1. PtPdAgZn [Pmmm]: PET-OMAD-S (machine-learned potential) (remark: without LO-TO splitting) highest-frequency Γ mode without LO–TO splitting 220 cm^-1
2. cubic lithium metatantalate [Pm-3m, #221]: hybrid DFT (HSE06) calculated energy gap 3.80 eV [experiment: LiTaO3 (R3c): band gap = 4.7 eV]